Computed values

[HSE06] NaLiNiO2 (P3m1): largest atomic spin magnetic moment = 1.699 μB
[r2SCAN] CuZnP2O7 (C2, no. 5), oxygen-site nitrogen (NO) (site 1 of 4), 1 out of 28: cell parameter a = 6.743 Å, lattice constant b = 8.197 Å, lattice constant c = 4.556 Å, average nearest-neighbor distance at the 2-coordinate dopant site = 1.608 Å, lattice volume change on a per-atom basis = 0.424 %
[LDA] Y3Zn2Ga (P4/mmm, no. 123), neutral interstitial oxygen (O_i), 24-site supercell: DOS within ~0.4 eV of EF = 0.714 states/eV per atom
[r²SCAN0] Sr2ZnO3 (Immm, no. 71), neutral oxygen vacancy defect (VO) (next to 2 Zn), 30-site supercell: computed widest gap in the density of states around EF = 1.570 eV, computed ε(lowest unoccupied) − ε(highest occupied) = 1.404 eV
[vdW-DF2] (010)-oriented ordered Cd0.8Hg0.2S0.6Se0.4 surface (R3m, no. 160), 8.4 Å thick film (remark: doubtful: it includes the strain energy of another functional's geometry): specific surface energy = 0.41 J/m2
[HSE06] YbAu2 (I4/mmm), (110) surface, 5.2 Å film (remark: doubtful): DOS within ~0.2 eV of EF = 0.259 states/eV per atom
[r²SCAN+D3(BJ)] (001)-oriented Sc6AlN7 surface (C2/m, no. 12), 13.8 Å thick film: computed minimum direct energy gap = 1.039 eV
[DSH] SrV3O7 (Pmmn, no. 59), vanadium-site gold (Au_V) (10-fold site), x_Au = 16.7%: computed widest gap in the density of states around EF = 3.569 eV, computed ε(lowest unoccupied) − ε(highest occupied) = 3.569 eV, net spin magnetic moment per cell = 4 μB, largest atomic spin magnetic moment = 0.828 μB
[r2SCAN] edgarite (Nb3FeS6) (P6322) (remark: doubtful: the cells may be in different spin or electronic states, so their differences needn't come from the stated change): DOS within ~0.4 eV of EF = 0.424 states/eV per atom, spin polarization P close to the Fermi level = -45.46 %, largest atomic spin magnetic moment = 3.434 μB; vs observed: ordered moment 3.8 μB (for Fe, 4.2 K)
[HSE06] (010)-oriented Y2Rh2Zn surface (Immm, no. 71), 5.8 Å thick film: electron work function = 3.31 eV
[r²SCAN+SOC] (10-10)-oriented MoIr3 surface (P6_3/mmc, no. 194), 14.2 Å thick film: electron work function = 4.93 eV
[GAM] (100)-oriented AuCu3In surface (Imma, no. 74), 8.2 Å thick film: electron work function = 4.32 eV
[r²SCAN+D3(BJ)] ordered InSe0.75S0.25 (R3m, no. 160), indium-site tin (SnIn) (site 1 of 4), 1 out of 16: substitution energy = 1.53 eV
[r2SCAN] (10-10)-oriented YbFe2 surface (P6_3/mmc, no. 194), 4.3 Å thick film: electron work function = 2.83 eV
[PBEsol] spinel HgCr2Se4, neutral chromium vacancy defect (VCr), 28-site supercell: DOS within ~0.4 eV of EF = 0.379 states/eV per atom, spin polarization P close to the Fermi level = 62.32 %, net spin magnetic moment per cell = 18.14 μB, largest atomic spin magnetic moment = 2.891 μB
[HISS] (11-20)-oriented ordered AlP0.25As0.25Sb0.5 surface (P3m1, no. 156), 10.3 Å thick film: computed VBM–CBM gap = 1.86 eV
[HSE06] (10-10)-oriented La3FeAl3Si2 surface (P-62m, no. 189), 6.1 Å thick film: magnetic moment per atom = 0.29 μB per atom
[WC] (001)-oriented In3Te surface (Pnma, no. 62), 9.7 Å thick film: computed VBM–CBM gap = 0.00 eV
[MVS] SrCaSb (I4/mmm, no. 139), antimony-site tin (SnSb), 1 out of 10: computed widest gap in the density of states around EF = 0.418 eV, computed ε(lowest unoccupied) − ε(highest occupied) = 0.000 eV
[r2SCAN] Pt3TeS4Se, neutral Se-on-S antisite (site 2 of 2) in a sheet, 36-atom cell (remark: doubtful): electron affinity (EA) = 3.96 eV
[TASK] Al2MnWO8 (Cmmm, no. 65): computed widest gap in the density of states around EF = 0.745 eV, computed ε(lowest unoccupied) − ε(highest occupied) = 0.745 eV
[HISS] (100)-oriented LaScRhSi2 surface (I-4m2, no. 119), 6.2 Å thick film: DOS within ~0.2 eV of EF = 0.404 states/eV per atom
[HSE06] SrRu2SiP (I4mm), Mn substituting for Ru, 1 in 10: DOS within ~0.4 eV of EF = 0.275 states/eV per atom, spin polarization P close to the Fermi level = -9.20 %, net spin magnetic moment per cell = 3.739 μB, largest atomic spin magnetic moment = 3.893 μB
[SOGGA] AgAsS (Pnma, no. 62), arsenic-site bismuth (BiAs), 1 out of 8: substitution energy = 0.11 eV